{"formula": "gallium(III) nitride", "case": "Al–N defect pair (Al_Ga–Nᵢ), charge +3, C3v symmetry, local vibrational mode: the 3rd highest of 6, mostly of atoms other than the defect's N and Al", "xc": "r2SCAN meta-GGA", "remark": "less sure, as it changed much in a smaller cell; may lie within the host's longitudinal optical band", "fractional contribution to the mode's kinetic energy from the largest contributor of 3 nitrogen atoms 1.86 Å from the defect's aluminum": 0.23, "mode kinetic energy fraction on N at 1.86 Å from the defect Al atom (2nd highest value among 3 such neighbors)": 0.22, "mode kinetic energy fraction on N at 1.86 Å from the defect Al atom (3rd highest value among 3 such neighbors)": 0.22}
{"formula": "zinc-blende InP", "sg": "F-43m", "case": "O on P's site next to a vacancy of In, charge -2, C3v symmetry, local vibrational mode: the highest of 2, 2-fold degenerate", "xc": "r2SCAN meta-GGA", "remark": "the cell may be too small", "fraction of the mode's kinetic energy localized on the defect's O atom": 0.92}